{"formula": "TaNb₂AlCN₃", "sg": "Pmm2", "xc": "DFT-PBEsol", "remark": "doubtful: it includes the strain energy of another functional's geometry", "ΔH_mix relative to Nb₃AlCN₃ (Pmm2) and Ta₃AlCN₃ (Pmm2) [meV/atom]": 7.690}